Calculated properties

crystal	space group	system	theory	remark	result
TaW3S2Se6	P-6m2, no. 187	Sb atom occupying a Se lattice site (Sb_Se) (site 1 of 3), substituted fraction x = 1/18	SCAN+rVV10	-	density of states within about 0.4 eV of the Fermi level 0.199 states/eV per atom
Y4FeZn3	P4/mmm, no. 123	-	HISS	doubtful: the cells may be in different spin or electronic states, so their differences needn't come from the stated change	density of states within about 0.4 eV of the Fermi level 0.536 states/eV per atom; spin polarisation near the Fermi level 1.16 %; largest spin moment on one atom 3.470 μB